According to HSE06 ΔSCF, a Si atom (bonded to 4 O at 1.60 to 1.63 Å; bonded to the added O; 1.7 Å into the amorphous SiO2 from the SiO2/HfO2 interface nearest the channel's upper face) at interstitial O (charge -2; 3.1 Å into the amorphous SiO2 from the SiO2/HfO2 interface nearest the channel's upper face) in a stack of film of HfO$_{2}$ on SiO$_{2}$-covered Si(001) (remark: atoms' shifts narrowly missed their lab check; one small model of the interface; includes a wider rearrangement of the stack; atoms move off their sites; the frozen core made Si's shifts 12% too large in test molecules; includes this model's interface dipole) has a ΔE$_{B}$(Si 2p) referenced to the mean E$_{B}$ inside the Si without the defect of 2.76 eV.
According to HSE06 ΔSCF, a Si atom (bonded to 4 O at 1.61 to 1.67 Å; 3.8 Å from the defect's centre; 0.8 Å into the amorphous SiO2 from the interface) at interstitial O (charge +2; 1.8 Å into the amorphous HfO2 from the interface) in a stack of non-crystalline HfO$_{2}$ layer over a non-crystalline SiO$_{2}$ underlayer (remark: atoms' shifts narrowly missed their lab check; one small model of the interface; includes a wider rearrangement of the stack; atoms move off their sites; the frozen core made Si's shifts 12% too large in test molecules) has a ΔE$_{B}$(Si 2p) relative to the same atom in the defect-free system of 0.67 eV.